DFT results

Y3GaAl3P7 (R3m, no. 160)
functional: DFT-r2SCAN
volume: 24.6 Å³/atom

ZrTe2 (P63mc, no. 186)
functional: DFT (LDA)
volume: 28.1 Å³/atom

Li5HCl4 (I4/mmm, no. 139), uniaxial [110] strain of +2%
functional: DFT-r2SCAN
volume: 15.5 Å³/atom

ordered FeSi4As1.5P2.5 (P1, no. 1), P1-ordered, unlike-pair fraction 58%
functional: DFT-r2SCAN
volume: 16.6 Å³/atom

ordered MoReS3.5Se0.5 (P3m1, no. 156), under 2 GPa pressure
functional: r2SCAN+D3(BJ)
volume: 17.4 Å³/atom

Li2Ti7Nb6O30 (P3, no. 143)
functional: DFT-HSE06
volume: 11.8 Å³/atom

SrMnInP (P4/nmm, no. 129)
functional: DFT-HSE06
volume: 25.8 Å³/atom

Rh4Ni3PtGe4 (P-43m, no. 215)
functional: PET-OMAD-S (machine-learned potential)
volume: 14.5 Å³/atom

BaLi2SiS3Se (P1, no. 1)
functional: MACE-MPA-0 (machine-learned potential)
volume: 23.1 Å³/atom

C2ZnN2Se2 (C2/m), at 0.5 GPa
functional: HSE06+D3
volume: 18.8 Å³/atom

ZnAlSbSe (R3m, no. 160)
functional: PET-OMat-S (machine-learned potential)
volume: 27.1 Å³/atom

Cr2GaN (R3m, no. 160), non-spin-polarized
functional: DFT-PBEsol
volume: 10.7 Å³/atom

Li3MgV2Pd18 (I4mm, no. 107)
functional: SevenNet-0 (machine-learned potential)
volume: 15.0 Å³/atom

InAl5SbAs5 (Pmm2, no. 25)
functional: DFT-r2SCAN
volume: 24.7 Å³/atom

Ta3Nb7 (C2/m), -0.5% biaxial strain in the (010) plane
functional: PET-MAD-S 1.6 (machine-learned potential)
volume: 18.2 Å³/atom

Cu4ZnCdAl2Te8 (Amm2), +0.5% biaxial strain in the (001) plane
functional: DFT-PBEsol
volume: 27.2 Å³/atom

Mg2NiO3 (P-3m1)
functional: SevenNet-l3i5 (machine-learned potential)
volume: 9.5 Å³/atom

Mo2TiTe6 (C2/m, no. 12)
functional: r2SCAN+rVV10
volume: 26.9 Å³/atom

AuCu3Sn4 (P-3m1, no. 164), uniaxial [11-20] strain of +0.5%
functional: DFT-PBEsol
volume: 19.3 Å³/atom

PdPt6 (R-3m)
functional: EAM (force field)
volume: 15.6 Å³/atom

Co3Ga (Fm-3m, no. 225)
functional: DFT-PBEsol
volume: 11.0 Å³/atom

Zr5Tl (Cmmm)
functional: DFT-PBEsol
volume: 22.0 Å³/atom

CoIrAgCu (Pmm2, no. 25)
functional: DFT-PBEsol
volume: 13.3 Å³/atom

ordered CuSn0.5Si0.5P2 (Ama2, no. 40)
functional: DFT-PBEsol
volume: 19.0 Å³/atom